Simulation summary

Calculations on Sc-doped, O-deficient tetragonal Hf0.25Zr0.75O2 (P42/nmc) with Sc on 6.25% of cation sites and compensating vacancies on 1.56% of O sites (stress-free, one quasi-random Zr23Hf7Sc2O63 cell) with GGA-PBEsol (remark: the same calculation in r2SCAN+rVV10 missed its lab check) yield an energy relative to the polar o-phase (Pca2_1) of 19.0 meV per formula unit.

With r²SCAN, we obtain for O-deficient, Gd-doped monoclinic Hf0.25Zr0.75O2 (P21/c), 6.25% of cation sites holding Gd and 1.56% of O sites empty for charge neutrality (stress-free, one quasi-random Zr23Hf7Gd2O63 cell) (remark: not checked against measurements) an energy relative to the polar o-phase (Pca2_1) of -42.3 meV per formula unit.